Simulation summary

Task: estimate the r²SCAN result for N$_{2}$Sc$_{3}$Sn [P6$_{3}$/mmc].
Answer: elongation ratio of the Wulff shape 1.45, flatness of the Wulff construction 1, fraction of the Wulff shape covered by the predominant {hkl} family 35 %, mean specific surface energy of the Wulff polyhedron 1.54 J/m^2, 5 nm particle formation energy -1.493 eV per atom and sphericity Ψ of the equilibrium particle shape 0.93

Q: What does r²SCAN give for DyNiY$_{2}$ [Pnma]?
A: The elongation ratio of the Wulff shape is 1.03, the flatness of the Wulff construction is 1.034, the fraction of the Wulff shape covered by the predominant {hkl} family is 21 %, the mean specific surface energy of the Wulff polyhedron is 1.12 J/m^2, the 5 nm particle formation energy is 0.011 eV per atom and the sphericity Ψ of the equilibrium particle shape is 0.97.

Q: What does r2SCAN+rVV10 give for FeNa$_{6}$O$_{16}$S$_{4}$ [P2$_{1}$/c]?
A: The elongation ratio of the Wulff shape is 1.05, the mean specific surface energy of the Wulff polyhedron is 0.53 J/m^2 and the 5 nm particle formation energy is -1.850 eV per atom.

Task: estimate the r²SCAN result for OPdTi$_{3}$ [I4/mcm].
Answer: elongation ratio of the Wulff shape 1.08, flatness of the Wulff construction 1, fraction of the Wulff shape covered by the predominant {hkl} family 32.2 %, mean specific surface energy of the Wulff polyhedron 2.02 J/m^2, 5 nm particle formation energy -1.197 eV per atom and sphericity Ψ of the equilibrium particle shape 0.98

Q: What does r2SCAN+rVV10 give for Cu$_{2}$GeHgSTe$_{3}$ [Cm]?
A: The elongation ratio of the Wulff shape is 1.01, the flatness of the Wulff construction is 1.08, the fraction of the Wulff shape covered by the predominant {hkl} family is 13 %, the mean specific surface energy of the Wulff polyhedron is 0.49 J/m^2, the 5 nm particle formation energy is -0.069 eV per atom and the sphericity Ψ of the equilibrium particle shape is 0.97.

Task: estimate the r2SCAN+rVV10 result for ordered ScSe$_{0.8}$S$_{0.2}$ [I4/m].
Answer: elongation ratio of the Wulff shape 1, flatness of the Wulff construction 1.01, fraction of the Wulff shape covered by the predominant {hkl} family 62 %, mean specific surface energy of the Wulff polyhedron 0.70 J/m^2, 5 nm particle formation energy -1.778 eV per atom and sphericity Ψ of the equilibrium particle shape 0.82

Task: estimate the r2SCAN+rVV10 result for BiScSe$_{3}$ [P2$_{1}$/m].
Answer: elongation ratio of the Wulff shape 1.23, flatness of the Wulff construction 1.211, fraction of the Wulff shape covered by the predominant {hkl} family 29 %, mean specific surface energy of the Wulff polyhedron 0.48 J/m^2, 5 nm particle formation energy -1.063 eV per atom and sphericity Ψ of the equilibrium particle shape 0.89

Task: estimate the r2SCAN+rVV10 result for Ni2VTe3 [P21/m].
Answer: elongation ratio of the Wulff shape 1.15, flatness of the Wulff construction 3.52, fraction of the Wulff shape covered by the predominant {hkl} family 61 %, mean specific surface energy of the Wulff polyhedron 0.42 J/m^2, 5 nm particle formation energy -0.250 eV per atom and sphericity Ψ of the equilibrium particle shape 0.69

Task: estimate the r2SCAN+rVV10 result for Bi$_{3}$InTe$_{4}$ [Pm].
Answer: elongation ratio of the Wulff shape 1.02, flatness of the Wulff construction 2.97, fraction of the Wulff shape covered by the predominant {hkl} family 57 %, mean specific surface energy of the Wulff polyhedron 0.29 J/m^2 and 5 nm particle formation energy -0.154 eV per atom

Task: estimate the r2SCAN+rVV10 result for N$_{4}$Sc$_{5}$ [R$\bar{3}$m].
Answer: elongation ratio of the Wulff shape 1, flatness of the Wulff construction 1.08, fraction of the Wulff shape covered by the predominant {hkl} family 85 %, mean specific surface energy of the Wulff polyhedron 1.577 J/m^2 and 5 nm particle formation energy -1.826 eV per atom

Task: estimate the r2SCAN+rVV10 result for CoLaSb$_{2}$ [P4/nmm].
Answer: elongation ratio of the Wulff shape 1, flatness of the Wulff construction 1.05, fraction of the Wulff shape covered by the predominant {hkl} family 43 %, mean specific surface energy of the Wulff polyhedron 1.03 J/m^2, 5 nm particle formation energy -0.542 eV per atom and sphericity Ψ of the equilibrium particle shape 0.95

Task: estimate the r²SCAN result for GaNiSc [C2/m].
Answer: elongation ratio of the Wulff shape 1.07, flatness of the Wulff construction 1.2, fraction of the Wulff shape covered by the predominant {hkl} family 26 %, mean specific surface energy of the Wulff polyhedron 1.473 J/m^2, 5 nm particle formation energy -0.439 eV per atom and sphericity Ψ of the equilibrium particle shape 0.93

Task: estimate the r2SCAN+rVV10 result for HfS$_{4}$Sc$_{2}$ [Cmmm].
Answer: elongation ratio of the Wulff shape 1.01, flatness of the Wulff construction 1.02, fraction of the Wulff shape covered by the predominant {hkl} family 61 %, mean specific surface energy of the Wulff polyhedron 0.774 J/m^2, 5 nm particle formation energy -1.944 eV per atom and sphericity Ψ of the equilibrium particle shape 0.85

Q: What does r²SCAN give for CoGaHf [P$\bar{6}$2m]?
A: The elongation ratio of the Wulff shape is 1, the flatness of the Wulff construction is 1.05, the fraction of the Wulff shape covered by the predominant {hkl} family is 45 %, the mean specific surface energy of the Wulff polyhedron is 2.097 J/m^2, the 5 nm particle formation energy is -0.268 eV per atom and the sphericity Ψ of the equilibrium particle shape is 0.97.

Q: What does r2SCAN+rVV10 give for In$_{2}$SbTe [P4/mmm]?
A: The elongation ratio of the Wulff shape is 1.02, the flatness of the Wulff construction is 1, the mean specific surface energy of the Wulff polyhedron is 0.449 J/m^2, the 5 nm particle formation energy is -0.142 eV per atom and the sphericity Ψ of the equilibrium particle shape is 0.87.

Task: estimate the r²SCAN result for Ca2V3O8 [C2/m].
Answer: elongation ratio of the Wulff shape 1.35, flatness of the Wulff construction 1.03, fraction of the Wulff shape covered by the predominant {hkl} family 42 %, mean specific surface energy of the Wulff polyhedron 0.73 J/m^2, 5 nm particle formation energy -2.853 eV per atom and sphericity Ψ of the equilibrium particle shape 0.90